First-principles data

LiAgS4O14 (P-1) / r2SCAN meta-GGA / effective mass of holes in a direction inclined at 14° to [111] 13 m₀ / effective mass of holes in a direction inclined at 18° to [11−1] 21 m₀ / effective mass of holes in a direction inclined at 11° to [1−10] 31 m₀
V₃LaO₉ (P2₁/m) / r2SCAN meta-GGA / mh* along b 5.0 m₀ / hole effective mass at 24° from the c axis 5.1 m₀ / hole effective mass at 24° from the a* axis 28 m₀
CrRb₂Br₂Cl₂ (Cmce) / r²SCAN+U+rVV10 / mh* along b 1.1 m₀ / hole effective mass along c 1.1 m₀ / effective hole mass parallel to a 10 m₀
Cs4As2O7 (C2) / r2SCAN meta-GGA / mh* (7° from a) 10 m₀ / mh* along b 13 m₀
CaTaSbO6 (P-31c) / r2SCAN meta-GGA / effective hole mass parallel to the ab plane 8.1 m₀ / hole effective mass along c 5.4 m₀
TiIn₂FeO₆ (P1) / r²SCAN+U / hole effective mass at 21° from the normal to the ac plane 44 m₀
RbKFe2S4 (C2) / r²SCAN+rVV10 / hole effective mass at 13° from the c axis 0.75 m₀ / mh* along b 1.4 m₀ / hole effective mass at 13° from the a* axis 5.5 m₀
C8H26O4Pt2 (P-1) / r²SCAN+rVV10 / hole effective mass at 17° from the b axis 24 m₀ / hole effective mass at 16° from the a* axis 47 m₀
Mg(OH)Cl (P63mc) / r²SCAN+rVV10 / effective hole mass parallel to the ab plane 1.4 m₀ / hole effective mass along c 19 m₀
IrSrO₄ (C2/c) / r2SCAN meta-GGA / mh* along b 4.6 m₀ / mh* (12° from a) 4.6 m₀ / effective mass of holes at 12° to the ab-plane normal 6.5 m₀
WAlSr₂O₆ (I4/mmm) / r²SCAN+U / effective hole mass parallel to the ab plane 2.0 m₀ / hole effective mass along c 43 m₀
C₁₂H₁₀Eu₂O₁₆ (P-1) / r²SCAN+rVV10 / effective hole mass parallel to a 1.4 m₀ / hole effective mass at 15° from the normal to the ac plane 28 m₀
AgSrBr₆ (P-1) / r²SCAN+rVV10 / effective mass of holes in a direction inclined at 12° to [11−1] 1.2 m₀ / hole effective mass at 22° from the a* axis 15 m₀ / effective mass of holes in a direction inclined at 7° to [1−1−1] 21 m₀
BaCuAsS4 (I-4) / r²SCAN+rVV10 / effective hole mass parallel to the ab plane 2.1 m₀ / hole effective mass along c 1.2 m₀
BeAgSrF₅ (Cmcm) / r2SCAN meta-GGA / hole effective mass along c 1.7 m₀
C₇H₇Br (P2₁) / r²SCAN+rVV10 / mh* along b 0.91 m₀ / effective hole mass parallel to a 0.92 m₀